gaseous Bi(SH)2 (name: bis(sulfanyl)bismuth) was studied in ωB97M-V//ωB97X-D3(BJ), where its change in cation energy upon geometry optimization from the neutral structure equals -0.43 eV and its anion relaxation energy (E_relaxed − E_neutral geometry) equals -0.36 eV. Within r2SCAN ΔSCF, an O atom (of a hydroxyl; neighbours Zn at 1.98 Å (which has 4 O), In at 2.15 Å (5 O), In at 2.31 Å (4 O); H at 0.967 Å; 0.97 Å from the defect) at interstitial H (charge -1; as a hydroxyl; nearest metals Zn at 2.5 Å, In at 2.7 Å, In at 2.7 Å, Zn at 3.1 Å and In at 3.3 Å) in low-density amorphous structure of InGaZnO₄ at 5.24 grams per cubic centimetre (remark: a learned potential made the glass; it may ionize in a larger cell; metals trap two of the electrons, and in HSE06 such forms are almost never as stable as charge +1; includes a lasting rearrangement of the glass; without the cell's charged background, about 0.2 eV higher per unit of positive charge) is found to have an O 1s core-level shift (CLS) from the mean O binding energy in the pristine film of 1.09 eV. Within r2SCAN+rVV10, a vacuum-separated ZrO₂ (001) slab containing 6 cation planes and constructed from the non-centrosymmetric orthorhombic structure (space group Pca2_1) (polar axis c, with 1 HF taken up on each face per 27 Å² cell, faces named by its polarization as cut) (remark: not checked against measurements; the film left that phase as it relaxed, and what it became depends on the search) is found to have a mean QTAIM charge of the cations in cation plane 1 from the surface at the positive end of the polarization of 2.68 e, a mean QTAIM charge of the cations in cation plane 2 from the surface at the positive end of the polarization of 2.67 e, a mean QTAIM charge of the cations in cation plane 3 from the surface at the positive end of the polarization of 2.68 e, a mean QTAIM charge of the cations in cation plane 4 from the surface at the positive end of the polarization of 2.68 e, a mean QTAIM charge of the cations in cation plane 5 from the surface at the positive end of the polarization of 2.68 e and a mean QTAIM charge of the cations in cation plane 6 from the surface at the positive end of the polarization of 2.67 e. the second transition state in the aqueous oxidation of the Si-H bond of Si(SiH3)3-H (a cluster model of silicon) by HO2⁻ (3 further explicit waters, etchant at 1 mol/L, multistep oxidation; at this point: H-O forms, Si-H breaks, O-O breaks and H transfer) was studied in ωB97M-V/SMD//B3LYP-D4 (remark: probably too high, as this functional overestimates saddles with a long O-O bond), where its Wiberg bond index of the Si–H bond to the leaving group equals 0.53, its charge of the central Si in Knizia's intrinsic atomic orbital scheme equals 0.38 e and its IAO charge q(H) of the leaving atom equals -0.13 e. H2S adsorbed on fluorinated MgO(111), with 13.1 bridging F per nm² (coverage 1.09 per nm², intact) was studied in r2SCAN+rVV10 (remark: not checked against measurements), where its adsorption energy (negative if bound) equals -0.14 eV. a pair of neutral Os and Bi atoms in vacuum (lowest electronic state found, head-on collision, by centre-of-mass energy) was studied in scalar-relativistic r2SCAN (remark: not checked against measurements), where its distance of closest approach at 300 eV equals 1.051 Å, its distance of closest approach at 1000 eV equals 0.797 Å and its distance of closest approach at 3000 eV equals 0.599 Å. A carbon-on-oxygen substitution complexed with a nitrogen-on-oxygen substitution in α-quartz SiO₂ (P3₂21, #154) (charge +1, atom: N with 1 C at 1.33 Å and 2 Si at 1.84 to 1.89 Å, part of the defect) was studied in r²SCAN, where its QTAIM atomic charge of N in the ground state equals -1.73 e. a chemisorbed H atom on cyclopentadienyl-modified Rh(111) (2.5 ligands/nm²) (1.57 nm² cell) was studied in rev-vdW-DF2 (remark: this method missed its lab check on clean surfaces; the clean surface's cell may differ in width), where its adsorption energy relative to that on the clean surface (positive = destabilized) equals 0.07 eV.